[rVV10] Mn3PtS8 [No. 166], nanosheet, 2-layer: largest spin moment on one atom = 2.882 μB
[rVV10] PtSnV2Se8 [No. 12], nanosheet, 1L: mean distance to the nearest neighbour = 2.572 Å, height between the outermost atoms = 3.089 Å, lattice constant a = 7.224 Å, lattice constant b = 12.98 Å
[HSE06] AgHg2BSe4 [No. 82], point defect Ga(Hg) (site 1 of 2), 1 out of 8 (remark: doubtful: it includes the strain energy of another functional's geometry): substitution energy = -0.11 eV
[PBEsol] MgFeAlO4 [Imma], neutral Al-on-Mg antisite, 28-atom cell, from the pure elements: formation energy = -1.24 eV
[r2SCAN] SrNi2Ga2, slab model of the (101) surface, thickness ≈ 12 Å, indices referred to the ordered cell: density of states within about 0.2 eV of the Fermi level = 0.533 states/eV per atom
[r2SCAN] CsFeGaF6 [No. 149], (11-20) facet, thickness t = 8.1 Å: largest spin moment on one atom = 3.571 μB
[r2SCAN] MoBr4 [C2/m], neutral Mo vacancy, 30-atom cell, Mo-rich (remark: doubtful: it includes the strain energy of another functional's geometry): formation energy = 3.48 eV
[PET-OMAD-S (machine-learned potential)] BaSr3Se3Te [Immm]: volume = 33.0 Å³ per atom
[r2SCAN] BaZnSn [No. 194], (11-20) facet, thickness t = 4.6 Å: electron affinity = 2.58 eV
[HSE06] Y3Cu2In3 [No. 189], (10-10) facet, thickness t = 12.9 Å: work function = 3.40 eV
[PBEsol] TaW6Mo [Cmmm], neutral Mo vacancy, 32-atom cell: density of states within about 0.4 eV of the Fermi level = 0.505 states/eV per atom
[HSE06] Nb4AgAu3In4 [Imm2]: volume = 18.7 Å³ per atom
[r2SCAN+SOC] Ce2Si7 [Cmmm], (110) surface, 22.8 Å film: work function = 4.33 eV
[HSE06] rhombohedral LaNiO3: density of states within about 0.4 eV of the Fermi level = 0.211 states/eV per atom
[LDA] MgNi2In, slab model of the (10-10) surface, roughly 11 angstroms thick, using the ordered phase's crystallographic axes, outermost indium atoms replaced by gallium: density of states within about 0.2 eV of the Fermi level = 0.724 states/eV per atom
[r2SCAN] C15b MgLaNi4, neutral point defect V(Mg), 24 atoms per supercell, pure elements as reference: formation energy = 0.44 eV